DFT results

Calculations on orthorhombic barium yttrium indium selenide (Ba2YInSe5) (Cmc21, no. 36) with r2SCAN+rVV10 yield a largest eigenvalue of κ_lat (r2SCAN, phonon BTE, T = 300 K) of 2.93 W/mK. With r2SCAN, we obtain for cubic ordered In0.75Al0.25P (P-43m, no. 215) a largest eigenvalue of κ_lat (r2SCAN, phonon BTE, T = 300 K) of 37.91 W/mK and a r2SCAN gain in phonon thermal conductivity at room temperature with all elements monoisotopic of 0.69 %. Calculations on orthorhombic CuGaSTe (I212121, no. 24) (temperature: 300) with r2SCAN+rVV10 yield a largest eigenvalue of κ_lat (r2SCAN, phonon BTE, T = 300 K) of 6.54 W/mK, an isotopically pure average lattice thermal conductivity at room temperature (r2SCAN, BTE) of 6.00 W/mK, a τ_4ph⁻¹/τ_tot⁻¹ for heat-carrying modes (r2SCAN-BTE, T = 300 K) of 13.0 %, a phonon mean-free-path at a normalised accumulated thermal conductivity of 0.5 at room temperature (Peierls–Boltzmann equation, r²SCAN) of 96.8 nm, a BTE-calculated LTC along the a axis at room temperature using r2SCAN of 6.54 W/mK and a κ_lat,b (300 K, BTE, r2SCAN) of 5.75 W/mK. With r2SCAN, we obtain for monoclinic MgO10P2Ti2 (P21/c, no. 14) a largest eigenvalue of κ_lat (r2SCAN, phonon BTE, T = 300 K) of 6.58 W/mK. Calculations on chalcopyrite As2CdSi with r2SCAN yield a largest eigenvalue of κ_lat (r2SCAN, phonon BTE, T = 300 K) of 7.91 W/mK and a r2SCAN gain in phonon thermal conductivity at room temperature with all elements monoisotopic of 1.5 %. With r2SCAN, we obtain for orthorhombic CaHfO3 (Pnma, no. 62) a largest eigenvalue of κ_lat (r2SCAN, phonon BTE, T = 300 K) of 5.24 W/mK. Calculations on orthorhombic magnesium tungsten nitride (Mg3WN4) (Pmn21, no. 31) with r2SCAN yield a largest eigenvalue of κ_lat (r2SCAN, phonon BTE, T = 300 K) of 40.54 W/mK. With r2SCAN+rVV10, we obtain for rhombohedral Sc-Nb-Ni-Sn compound ScNbNi2Sn2 (R3m, no. 160) a largest eigenvalue of κ_lat (r2SCAN, phonon BTE, T = 300 K) of 13.11 W/mK.